Calculated properties

The (100) surface of SrCaHgP₂ [Cmc2₁] (film thickness 8.5 Å) was studied in sX-LDA, where its calculated E_gap equals 0.92 eV.
Within r²SCAN, an arsenic-on-selenium substitution (AsSe) (next to 2 Ag, 3 Ca and 1 Y) in Ca₂YAgSe₄ [P2/m] (1 out of 16) is found to have a net μ_spin per cell of 1 Bohr magnetons and a maximum site-projected spin moment of 0.274 Bohr magnetons.
Within r²SCAN, a chlorine-on-iodine substitution (ClI) in Fr₂YInI₆ [Fm-3m] (1 out of 24) is found to have a substitution energy E_sub of -0.83 eV.
Within r²SCAN+D3(BJ)+SOC, the (110) surface of Hf₄CN₃ [P4/mmm] (film thickness 11.3 Å) is found to have a work function Φ of 2.30 eV.